| crystal | symmetry | method | result |
|---|---|---|---|
| VBaKO4(111) surface | Pnma | DFT-r2SCAN | surface energy per unit area 0.56 J/m² |
| GeSe2(001) surface | P42/nmc | r2SCAN+rVV10 | CBM depth below vacuum (semi-local functional) 4.56 eV; ionization energy (IE) calculated with a semilocal XC functional 5.14 eV |
| Rh6MgSiP3 | P-6m2 | r2SCAN+rVV10 | magnetic moment 0.00 Bohr magnetons per atom |
| Zn26CdO27 | F-43m | DFT-HSE06 | magnetic moment 0.00 Bohr magnetons per atom |